Calculations on BaCoSi<sub>2</sub> (space group R-3m, no. 166) with r2SCAN meta-GGA yield an EFG tensor eigenvalue V<sub>zz</sub> for Ba of -11.9 ×10²¹ V/m², an EFG asymmetry (Ba) of 0.00, a magnitude of the Ba quadrupole coupling constant of 68.0 MHz, a frequency of the uppermost Ba NQR line of 34.0 MHz, an EFG tensor eigenvalue V<sub>zz</sub> for Co of 4.41 ×10²¹ V/m² and an EFG asymmetry (Co) of 0.00. Calculations on Nb<sub>2</sub>Co<sub>3</sub>Zn (space group P6<sub>3</sub>/mmc, no. 194) with r2SCAN meta-GGA yield a logarithmic derivative of the magnetic moment with respect to volume of 1.19 and a bulk modulus B of 183 GPa. With r²SCAN + SOC, we obtain for PbZnF<sub>6</sub> (space group R-3, no. 148) an energy separation of the spin-split valence bands of 0.00 meV, a linear spin-splitting coefficient for holes of 0.00 eV Å, a conduction-band spin splitting Δ<sub>c</sub> of 0.00 meV and a conduction-band spin-splitting coefficient α of 0.00 eV Å. With HSE06 hybrid DFT, we obtain for RaSr<sub>2</sub>MgSi<sub>2</sub>O<sub>8</sub> (space group P-3m1, no. 164) a calculated E<sub>g</sub> (direct) of 6.65 eV, a calculated E<sub>g</sub>^SOC of 6.39 eV and a calculated smallest same-k valence-to-conduction gap with SOC of 6.64 eV. With r2SCAN meta-GGA, we obtain for Mg6RhAu2 (space group P-3m1) an ε<sub>1</sub> at 633 nm of -13 and an ε<sub>2</sub> at 633 nm of 19. Calculations on Pd<sub>7</sub>AgTe<sub>2</sub> (space group I4/mmm, no. 139) with r2SCAN meta-GGA yield a nearest-neighbour Pd–Te distance of 2.65 angstrom, a nearest-neighbour Pd–Ag distance of 2.82 angstrom and a closest Pd–Pd contact distance of 2.82 angstrom. With HSE06 hybrid DFT, we obtain for Na2MnGeF6 (space group R3) a calculated E<sub>g</sub> (direct) of 5.21 eV. With r2SCAN meta-GGA, we obtain for Cr5Si3B (space group P63/mcm) a nearest-neighbour Cr–B distance of 2.09 angstrom, a closest Cr–Cr contact distance of 2.36 angstrom and a nearest-neighbour Cr–Si distance of 2.43 angstrom.